DFT results

## gas-phase reaction SbMe → Sb + Me
PBE0-D3(BJ) results
Sb-C bond length to the leaving ligand in the reactant: 2.163 angstrom
total Wiberg-Mayer bond index to the leaving ligand: 1.00
relaxed force constant of the cleaved bond, before cleavage: 200 N/m
Q_Bader(L), L = leaving ligand, reactant geometry: -0.33 e
vertical electronic dissociation energy (unrelaxed fragments): 249 kJ mol⁻¹

## gas-phase reaction SbMe2 → SbMe + Me
PBE0-D3(BJ) results
Sb-C bond length to the leaving ligand in the reactant: 2.160 angstrom
total Wiberg-Mayer bond index to the leaving ligand: 0.97
relaxed force constant of the cleaved bond, before cleavage: 205 N/m
Q_Bader(L), L = leaving ligand, reactant geometry: -0.35 e
vertical electronic dissociation energy (unrelaxed fragments): 269 kJ mol⁻¹

## the gas-phase reaction SbMe2Ph → SbMe2 + Ph
PBE0-D3(BJ) results
Sb-C bond length to the leaving ligand in the reactant: 2.150 angstrom
total Wiberg-Mayer bond index to the leaving ligand: 0.90
relaxed force constant of the cleaved bond, before cleavage: 220 N/m
Q_Bader(L), L = leaving ligand, reactant geometry: -0.40 e
vertical electronic dissociation energy (unrelaxed fragments): 304 kJ mol⁻¹

## gas-phase reaction Sb(iPr)Cl2 → SbCl2 + iPr
PBE0-D3(BJ) results
Sb-C bond length to the leaving ligand in the reactant: 2.170 angstrom
total Wiberg-Mayer bond index to the leaving ligand: 0.89
relaxed force constant of the cleaved bond, before cleavage: 183 N/m
Q_Bader(L), L = leaving ligand, reactant geometry: -0.25 e
vertical electronic dissociation energy (unrelaxed fragments): 256 kJ mol⁻¹